First-principles data

formula & space group & functional & largest ω$_{LO}$ among the polar modes [1/cm] \\
\hline
GaGeAsS & P3m1 & r2SCAN and r2SCAN+rVV10 & 336 \\
Ga$_{4}$Cr$_{2}$O$_{9}$ & P$\bar{3}$c1 & r2SCAN+U and HSE06 & 730 \\
Li$_{2}$PdO$_{2}$ & Immm & r²SCAN & 675 \\
SrYAgSeS$_{2}$ & Cmcm & r²SCAN & 287 \\